DFT results

DFT-r2SCAN run on TaCoRuPt (space group Pmmm, #47) finished: electrons per atom (filled shells, Pt 5d) = 8.8, band centre from the Fermi level (filled shells, Pt 5d) = -4.36 eV